First-principles data

With r2SCAN+rVV10, we obtain for Ba2SbO2SI (No. 11) a Bader volume averaged over Ba sites of 26.4 Å^3, a Bader volume averaged over Sb sites of 22.4 Å^3, a Bader volume averaged over O sites of 16.2 Å^3, a Bader volume averaged over S sites of 32.3 Å^3 and a Bader volume averaged over I sites of 47.5 Å^3.